Computed values

Formula, Theory, Equilibrium interfacial distance d0 [Å]
Co(0001) on CaZrO3(001) (orthorhombic perovskite structure), r2SCAN+rVV10, 1.50